Computed values

Within r2SCAN with HSE06's shift, amorphous Nb59Ti41 oxide (remark: a learned potential made the glass) is found to have a calculated Tauc gap of 4.126 eV and a RI at 633 nm of 2.277.